First-principles data

wurtzite GaN alloyed with Mg and Hf at 4.17% and 4.17% of the cation sites, respectively, zero stress, single Ga44Mg2Hf2N48 SQS, homogeneous polarization switching via the nonpolar h-BN-like phase by r2SCAN+rVV10 => V_TS per cation 22.46 Å³, c/a at the transition state 1.405, theoretical band gap (at the transition state) 1.9 eV
Ce-alloyed polar Pca2₁ ZrO2 with Ce on 6.25% of cation sites, (111) epitaxial film, -1% biaxial strain, alloy modeled by one Zr30Ce2O64 SQS, polarization reversal of 32 formula units along the lowest path found without constraints by r2SCAN+rVV10 => V_TS per cation 34.22 Å³, theoretical band gap (at the transition state) 2.5 eV
Hf0.5Zr0.5O2:Y,Gd (antipolar Pbca, Y = 6.25% of cations, Gd = 6.25% of cations, compensating V_O = 3.12% of O sites), σ = 0, single SQS configuration, Hf14Zr14Y2Gd2O62 by r2SCAN+rVV10 => V per cation 34.19 Å³
wurtzite Al0.67Sc0.33N alloyed with B at 16.7% of the cation sites, (0001) epitaxial film, 0% biaxial strain, alloy modeled by one Al24Sc16B8N48 SQS, polarization reversal of 48 formula units along the lowest path found without constraints by r2SCAN+rVV10 => V_TS per cation 22.30 Å³, c/a at the transition state 1.545, theoretical band gap (at the transition state) 2.4 eV
wurtzite GaN with La on 8.33% of the cation sites, (0001) film at -3% biaxial strain, one quasi-random Ga44La4N48 cell, lowest unconstrained path found for polarization reversal in 48 formula units by r2SCAN+rVV10 => V_TS per cation 23.71 Å³, c/a at the transition state 1.750, theoretical band gap (at the transition state) 1.8 eV
Hf0.5Zr0.5O2 + 6.25 at.% Sb (cation basis), orthorhombic Pbca, antipolar, with 1.56% of O sites empty to balance the dopant charge, σ = 0, single SQS configuration, Hf15Zr15Sb2O63 by r2SCAN+rVV10 => V per cation 33.60 Å³
t-HfO2:Y (P42/nmc) with 12.5% Y on the cation sublattice and 3.12% charge-compensating V_O on the O sublattice, epitaxially strained to the (001) plane of the polar phase at 0% biaxial strain, in its own lowest-energy orientation, single Hf28Y4O62 SQS by r2SCAN+rVV10 (remark: the tetragonal cell is distorted, and is tetragonal only on average) => V per cation 33.80 Å³, mean of the two in-plane normal stresses (positive in tension) 0.6 GPa
wz-ZnO, stress-free, lowest unconstrained path found for polarization reversal in 48 formula units by r2SCAN+rVV10 => V_TS per cation 23.88 Å³, c/a at the transition state 1.599, theoretical band gap (at the transition state) 1.2 eV